Crystal & System & Method & Remark & Gibbs free energy increase at 25 °C between the two points that define the ωB97M-V barrier [kJ mol⁻¹] \\
\hline
wet-chemical oxidation of the Ge-Ge bond in the germanium model cluster GeH(GeH$_{3}$)$_{2}$-GeH$_{3}$ by aqueous H$_{2}$O$_{2}$ containing HCl & 3 extra waters included explicitly, relative to the preassociated etchant at 1 M, single-step oxidation path & B3LYP-D4/C-PCM & this method missed its lab check; ωB97M-V's barriers for Ge and SiGe are far above those from measured etch rates & 122.8 \\
aqueous cleavage of the Si-Si bond of Si(OH)-Si at a corner of a ten-atom cage cut from silicon and capped with H, as on a (111) face (a cluster model of silicon) by F⁻ with NH4⁺ & 3 extra explicit H2O, [preassociated etchant] = 1 M, associative mechanism & B3LYP-D4/C-PCM & this method missed its lab check & 78.7 \\
Si–Sb bond rupture of Si(OH)$_{3}$–SbH$_{2}$, a Si:Sb cluster model, by water-solvated HF$_{2}$⁻ & 1 M etchant, 3 more waters treated explicitly, associative channel & B3LYP-D4/C-PCM & this method missed its lab check & 60.1 \\
the aqueous cleavage of the Ti-O bond of Ti(OH)3-OTi(OH)3 (a cluster model of TiO2) by H3PO4 & no further explicit waters, etchant at 1 mol/L, a path on which the metal first binds the new group & B3LYP-D4/C-PCM & this method missed its lab check; the metal has fewer neighbors than in many solids, so may react far more easily than its film; the metal may hold too few waters; ωB97M-V's barriers on metals are below measured ones; forms with a further bridge, which can be much lower, were left out & 59.5 \\
reaction of Si(GeH$_{3}$)$_{2}$(OH)–GeH$_{3}$ (model compound for SiGe) with HF and the H$_{3}$O⁺ ion that cleaves the Si–Ge linkage in water & 3 extra explicit H2O, [preassociated etchant] = 1 M, associative mechanism & B3LYP-D4/C-PCM & this method missed its lab check; ωB97M-V's barriers for Ge and SiGe are far above those from measured etch rates & 115.2 \\
aqueous cleavage of the Si-N bond of Si(OPO(OH)2)(OH)2-NHSiH3 (a cluster model of nitride in phosphoric acid) by two HF & 3 extra explicit H2O, [preassociated etchant] = 1 M, associative mechanism & B3LYP-D4/C-PCM & this method missed its lab check; ωB97M-V's Si-N barriers are far below those from measured etch rates & 46.7 \\
cleavage of the Ga–Sb bond by HBr in water for the Ga(OH)$_{2}$(H$_{2}$O)-SbH$_{2}$ cluster model of GaSb & reactants plus 3 explicit H2O, preformed etchant complex conc. 1 M, incoming group attaches to the metal first & B3LYP-D4/C-PCM & this method missed its lab check; the metal has fewer neighbors than in many solids, so may react far more easily than its film; the metal may hold too few waters; ωB97M-V's barriers on metals are below measured ones & 104.0 \\